{"compound": "Hf1 O8 Ti2 Zr1", "space_group": "C222", "system": "+1% biaxial strain in the (100) plane", "method": "PBE", "volume [Å³/atom]": 13.1}
{"compound": "Hf1 Mo1 N2", "space_group": "P-6m2", "system": "-4.5% biaxial strain in the (0001) plane", "method": "PET-OMAD-S (machine-learned potential)", "energy relative to the unstrained cell [meV/atom]": 98.33, "mean in-plane stress, positive in tension [GPa]": -31.72}
{"compound": "Ag1 Al1 Li2", "space_group": "Fm-3m", "system": "on the lattice of Li2AgSn", "method": "PBE", "density of states within about 0.2 eV of the Fermi level [states/eV per atom]": 0.316, "mean Fermi velocity [10⁵ m/s]": 10.24}
{"compound": "ZrGeO4 (zirconium germanate)", "space_group": "P-4m2", "method": "r²SCAN", "formation energy [eV/atom]": -2.49}